DFT results

Formula; Space group; System; Method; Remark; Substitution energy [eV]
Hf2ZrTi2N5; #160; Ta incorporated on the Zr sublattice (TaZr), site fraction 1/4; LDA; -; 1.6
4H-silicon carbide; #186; Sb incorporated on the Si sublattice (SbSi) (site 2 of 2), site fraction 1/16; LAK; doubtful: it includes the strain energy of another functional's geometry; 5.5
Ti3VSi8; #21; Hf incorporated on the Ti sublattice (Hf_Ti) (site 2 of 2), site fraction 1/6; PET-OMAD-S (machine-learned potential); -; 0.4
Ti3O; #163; Cl incorporated on the O sublattice (ClO) (site 1 of 2), site fraction 1/12; SevenNet-l3i5 (machine-learned potential); -; 4.3
eta2-AlCu; C2/m; Au substituting for Cu (site 3 of 3), 1 in 15; PBE; doubtful: it includes the strain energy of another functional's geometry; -0.1
B20 cobalt monosilicide; #198; Ge incorporated on the Si sublattice (GeSi), site fraction 1/16; PET-OMat-S+D3(BJ) (machine-learned potential); -; 1.1
TaAsCl; #187; Se incorporated on the Cl sublattice (SeCl), site fraction 1/8; PET-OMat-S (machine-learned potential); doubtful: it includes the strain energy of another functional's geometry; -0.1
TaZrCN; #123; Se incorporated on the N sublattice (SeN), site fraction 1/8; vdW-DF-cx; doubtful: it includes the strain energy of another functional's geometry; 5.3
ordered In0.25Ga0.75N; #156; Si incorporated on the Ga sublattice (SiGa) (site 1 of 3), site fraction 1/12; r²SCAN; doubtful: it includes the strain energy of another functional's geometry; -0.2
ordered Sc0.5In0.5N; #166; Mg incorporated on the In sublattice (MgIn), -2% (0001) biaxial strain ({111} of the parent cubic lattice), 1 out of 7 replaced; SevenNet-0 (machine-learned potential); -; -2.7
lautite (CuAsS); #62; Se incorporated on the S sublattice (SeS), site fraction 1/8; r²SCAN; -; 0.3
2H-Si0.5Ge0.5; -; S incorporated on the Ge sublattice (SGe), site fraction 1/18; PBE; -; 1.3
Zr3Co2Ni2Si5; #25; Fe incorporated on the Co sublattice (FeCo) (next to 6 Si and 2 Zr), site fraction 1/4; MACE-MPA-0 (machine-learned potential); -; 0.3
TiMoSi4; #22; Nb incorporated on the Mo sublattice (NbMo), site fraction 1/6; rev-vdW-DF2; doubtful: it includes the strain energy of another functional's geometry; -0.3
Cd2Sn2GeO8; #2; vanadium incorporated on the Sn sublattice, site fraction 1/4; PBEsol; doubtful: it relaxed to a cell whose proportions differ from the given one's by over 8%; -2.4
SnPtSe4; #164; I incorporated on the Se sublattice (ISe) (next to 3 Sn), site fraction 1/16; MACE-MPA-0 (machine-learned potential); doubtful: it includes the strain energy of another functional's geometry; -0.1